DFT results

| crystal | space group | theory | remark | calculated electronic band gap [eV] |
|---|---|---|---|---|
| UPtGe | Pnma | r²SCAN | - | 0.00 |
| NiCr$_7$O$_{12}$ | R3c | HSE | - | 0.54 |
| C$_{18}$H$_{20}$Cl$_6$N$_2$O$_2$Pt | P$\bar{1}$ | r²SCAN+rVV10 | - | 2.44 |
| K$_2$TlAsBr$_6$ | R3 | HSE | - | 2.21 |
| Dy2Ti2O5Se2 | I4/mmm | HSE | 4f levels left out | 1.19 |
| Er$_5$Co$_2$Te$_2$ | Cmcm | r²SCAN | 4f levels left out | 0.00 |
| ordered KHg$_{0.5}$Cd$_{0.5}$F$_3$ | P2$_1$/c | HSE | - | 3.90 |
| RbLiWO$_4$ | Cc | HSE | - | 6.46 |
| PdSbO$_4$ | Pnc2 | HSE | - | 1.03 |
| K$_2$RuO$_3$(OH)$_2$ | P2$_1$2$_1$2$_1$ | HSE | - | 3.04 |
| Zr$_3$Ru$_2$Zn | P4/mmm | r²SCAN | - | 0.00 |
| LaCe(AsO$_4$)$_2$ | I$\bar{4}$m2 | HSE | - | 3.65 |
| Ba$_2$MgAg$_4$Ga$_3$ | P$\bar{4}$m2 | r²SCAN | - | 0.00 |
| Ca$_3$Al$_4$Si$_2$ | P$\bar{6}$2m | r²SCAN | - | 0.00 |
| TlIn$_2$WF$_8$ | C2/m | HSE | - | 0.89 |
| Na$_2$PuSnCl$_8$ | P2/m | HSE | - | 0.17 |